{"formula": "CaMgF4", "sg": "P4/mmm", "xc": "DFT (r2SCAN)", "remark": "doubtful: it includes the strain energy of another functional's geometry", "ΔE_mix vs. Fm-3m CaF2 and Fm-3m MgF2 [meV/atom]": 48.69}
{"formula": "CaMg3F8", "sg": "Pm-3m", "xc": "AM05", "remark": "doubtful: the cell and its end members may not have kept one structure", "ΔE_mix vs. Fm-3m CaF2 and Fm-3m MgF2 [meV/atom]": 35.63}